Simulation summary

## non-crystalline InGaZnO4 formed by cooling at 270 kelvin per picosecond, Ga atom (bonded to 4 O at 1.81 to 1.90 Å), non-defective cell, melt-quench realization 1
r²SCAN with semicore states results
remark: such values missed their lab check; a learned potential made the glass
C_Q(⁷¹Ga): 20.0 MHz